{"compound": "Ba3Nb4O12", "space_group": "Im-3m", "system": "neutral O vacancy, 38-atom cell, from the pure elements", "method": "r2SCAN", "E_form [eV]": 6.68}
{"compound": "tetragonal Pb3S2Se", "space_group": "P4/mmm, #123", "system": "neutral vacancy on the Se sublattice, 24-atom host supercell, chemical potentials taken from the elemental phases", "method": "PBEsol", "E_form [eV]": 1.88}
{"compound": "monoclinic BLaPt3", "space_group": "Pm, #6", "system": "neutral vacancy on the Pt sublattice (12-fold site), 30-atom host supercell, chemical potentials taken from the elemental phases", "method": "r2SCAN+SOC", "remark": "doubtful: it includes the strain energy of another functional's geometry", "E_form [eV]": 2.22}
{"compound": "hexagonal AgZn5", "space_group": "P-62m, #189", "system": "neutral vacancy on the Zn sublattice (next to 2 Ag and 10 Zn), 36-atom simulation cell, Zn-rich chemical potentials", "method": "PBEsol", "remark": "doubtful", "E_form [eV]": 0.34}
{"compound": "rhombohedral AgMg4Pt2", "space_group": "R-3m, #166", "system": "neutral H interstitial, 28-atom host supercell, chemical potentials taken from the elemental phases", "method": "vdW-DF2", "remark": "doubtful: it includes the strain energy of another functional's geometry", "E_form [eV]": 0.27}
{"compound": "monoclinic Ge8Mo2RuTa", "space_group": "Pm, #6", "system": "neutral B interstitial, 24-atom host supercell, chemical potentials taken from the elemental phases", "method": "PBEsol", "E_form [eV]": 2.04}
{"compound": "tetragonal Ag2CuSe4Sn", "space_group": "I-42m, #121", "system": "neutral Ag-on-Sn antisite, 32-atom host supercell, chemical potentials taken from the elemental phases", "method": "LDA", "remark": "doubtful: it includes the strain energy of another functional's geometry", "E_form [eV]": 2.04}
{"compound": "NbMoAg2Al4", "space_group": "Pmm2", "system": "neutral Al vacancy (site 1 of 4), 32-atom cell, from the pure elements", "method": "r2SCAN+SOC", "remark": "doubtful: it includes the strain energy of another functional's geometry", "E_form [eV]": 2.76}
{"compound": "Si6GeSn5", "space_group": "Cm", "system": "neutral Si vacancy (site 4 of 6), 36-atom cell, from the pure elements", "method": "HSE06", "remark": "doubtful: it includes the strain energy of another functional's geometry", "E_form [eV]": 1.10}
{"compound": "NaCl-type AsSn", "system": "neutral H interstitial, 32-atom simulation cell, Sn-rich chemical potentials", "method": "PBEsol", "remark": "doubtful", "E_form [eV]": 0.85}
{"compound": "orthorhombic ordered Hf0.75Ti0.25N", "space_group": "Cmmm, #65", "system": "neutral vacancy on the N sublattice (next to 4 Hf and 2 Ti), 32-atom host supercell, chemical potentials taken from the elemental phases", "method": "PET-OMat-S (machine-learned potential)", "E_form [eV]": 3.17}
{"compound": "Ba4Mg2RhCu", "space_group": "P-6m2", "system": "neutral Rh-on-Mg antisite (next to 3 Cu), 32-atom cell, from the pure elements", "method": "r2SCAN", "remark": "doubtful", "E_form [eV]": -0.87}
{"compound": "trigonal AlAs6In5", "space_group": "P3m1, #156", "system": "neutral vacancy on the In sublattice (site 4 of 5), 36-atom host supercell, chemical potentials taken from the elemental phases", "method": "PBEsol", "E_form [eV]": 3.09}
{"compound": "CaCoC2O6", "space_group": "R-3", "system": "neutral C vacancy, 40-atom cell, from the pure elements", "method": "r2SCAN", "E_form [eV]": 6.03}
{"compound": "Pd2SnSe3", "space_group": "P-3", "system": "neutral Ne interstitial, 36-atom cell, from the pure elements", "method": "PBEsol", "E_form [eV]": 1.94}
{"compound": "rhombohedral Cu5Mg", "space_group": "R32, #155", "system": "neutral H interstitial, 24-atom simulation cell, Mg-rich chemical potentials", "method": "HSE06", "remark": "doubtful: it includes the strain energy of another functional's geometry", "E_form [eV]": 0.29}
{"compound": "trigonal Ag3C6CdN6Rb", "space_group": "P312, #149", "system": "neutral Li interstitial, 34-atom host supercell, chemical potentials taken from the elemental phases", "method": "mBEEF", "remark": "doubtful: it includes the strain energy of another functional's geometry", "E_form [eV]": -0.25}
{"compound": "trigonal AlCr7Ta3V", "space_group": "P3m1, #156", "system": "neutral vacancy on the Ta sublattice (next to 1 Al, 12 Cr and 3 Ta), 36-atom host supercell, chemical potentials taken from the elemental phases", "method": "HSE06", "remark": "doubtful: it includes the strain energy of another functional's geometry", "E_form [eV]": 5.79}
{"compound": "rhombohedral Al2LaPd4Zn", "space_group": "R-3m, #166", "system": "neutral Zn-on-Al antisite, 32-atom host supercell, chemical potentials taken from the elemental phases", "method": "mBEEF", "remark": "doubtful: it includes the strain energy of another functional's geometry", "E_form [eV]": 0.98}
{"compound": "Cu7In", "space_group": "Fm-3m", "system": "neutral In vacancy, 32-atom cell, In-rich", "method": "AM05", "remark": "doubtful: it includes the strain energy of another functional's geometry", "E_form [eV]": 1.33}
{"compound": "MgPb2S2Se", "space_group": "I4/mmm", "system": "neutral Mg vacancy, 30-atom cell, from the pure elements", "method": "PBEsol", "E_form [eV]": 3.61}
{"compound": "tetragonal Au8Cu", "space_group": "I4/mmm, #139", "system": "neutral Cu-on-Au antisite (next to 10 Au and 2 Cu), 27-atom simulation cell, Cu-rich chemical potentials", "method": "PBEsol", "E_form [eV]": 0.00}
{"compound": "monoclinic Cd5S2Te4Zn", "space_group": "Pm, #6", "system": "neutral vacancy on the S sublattice (site 2 of 2), 24-atom host supercell, chemical potentials taken from the elemental phases", "method": "PBEsol", "E_form [eV]": 2.65}
{"compound": "tetragonal Ba7Bi3O2", "space_group": "I4/mmm, #139", "system": "neutral vacancy on the Ba sublattice (site 2 of 3), 24-atom host supercell, chemical potentials taken from the elemental phases", "method": "PBEsol", "E_form [eV]": 1.69}
{"compound": "monoclinic Co6Fe2NiY3", "space_group": "C2/m, #12", "system": "neutral vacancy on the Y sublattice (16-fold site), 36-atom host supercell, chemical potentials taken from the elemental phases", "method": "PBEsol", "remark": "doubtful: it relaxed to a cell whose proportions differ from the given one's by over 8%", "E_form [eV]": 2.54}
{"compound": "CdCrF6", "space_group": "R-3", "system": "neutral H interstitial, 32-atom cell, from the pure elements", "method": "r2SCAN+rVV10", "E_form [eV]": -1.38}
{"compound": "B8 AlP", "system": "neutral P-on-Al antisite, 72-atom simulation cell, P-rich chemical potentials", "method": "r2SCAN", "remark": "doubtful", "E_form [eV]": 0.87}
{"compound": "monoclinic ordered GaAs0.125Sb0.875", "space_group": "P2, #3", "system": "neutral As-on-Ga antisite (site 2 of 4), 32-atom host supercell, chemical potentials taken from the elemental phases", "method": "mBEEF", "remark": "doubtful: it includes the strain energy of another functional's geometry", "E_form [eV]": 1.57}
{"compound": "monoclinic Al5Cu7Zr", "space_group": "Cm, #8", "system": "neutral Zr-on-Al antisite (next to 5 Al, 8 Cu and 1 Zr), 26-atom host supercell, chemical potentials taken from the elemental phases", "method": "r2SCAN+SOC", "remark": "doubtful: it includes the strain energy of another functional's geometry", "E_form [eV]": 0.89}
{"compound": "trigonal CHfSZr", "space_group": "P-3m1, #164", "system": "neutral vacancy on the S sublattice, 32-atom host supercell, chemical potentials taken from the elemental phases", "method": "SevenNet-l3i5 (machine-learned potential)", "E_form [eV]": 3.55}
{"compound": "Cs3RbS2", "space_group": "P-4m2", "system": "neutral Cs vacancy (site 3 of 3), 24-atom cell, from the pure elements", "method": "r2SCAN", "E_form [eV]": 2.89}
{"compound": "trigonal AsIn3Sb2", "space_group": "P3m1, #156", "system": "neutral vacancy on the Sb sublattice (site 1 of 4), 36-atom host supercell, chemical potentials taken from the elemental phases", "method": "r2SCAN", "remark": "doubtful", "E_form [eV]": 2.51}